| Compound | Space group | lab value | Method | Computed direct band gap [eV] |
|---|---|---|---|---|
| In2Te3 | Imm2 | In2Te3 (F-43m): smallest direct gap = 1.14 eV (298 K) | r2SCAN+D3 | 0.65 |